hexagonal Nb₂V₃Mn (space group P6₃/mmc) was studied in r2SCAN + spin-orbit coupling, where its mL(Mn) with spins along the c direction equals -0.002 μB and its mL(Mn) with spins along the a direction equals 0.002 μB.